DFT results

Formula & Symmetry & Case & Theory & Remark & Result \\
\hline
La₄N₂Se₃ & C2/c & Dy-for-La substitution, Wyckoff site 8f, x = 0.16, y = 0.42, z = 0.57 & r²SCAN+rVV10 with HSE06 band edges & further charges may be stable & ZPL energy for electron capture by the +4 charge state 1.92 eV; relaxation energy for electron capture in charge state +4 0.69 eV; mean phonon energy of the q → q − 1 electron-capture transition with q = +4 68 meV; configuration-coordinate crossing-point barrier for electron capture by the +4 charge state 0.56 eV; free-to-bound emission peak (radiative electron capture, initial q = +4) 1.24 eV; full width at half maximum of the emission band at 300 K for electron capture at charge +4 0.55 eV \\
iron trialuminide (FeAl₃) & P4₂/mnm & (111) slab, top layer Al, then 2 Al, from the bulk band edges & r²SCAN & - & CBM depth below vacuum 4.2 eV \\